Within B2GP-PLYP-D3(BJ)//ωB97X-D3(BJ), gaseous Ti(OiPr)2 (name: diisopropoxotitanium) (remark: not checked against measurements; spin-contaminated) is found to have a vertical electron affinity of 0.33 eV, an electron affinity E(optimized neutral) − E(optimized anion) of 0.43 eV and a vertical detachment energy of the anion of 0.45 eV.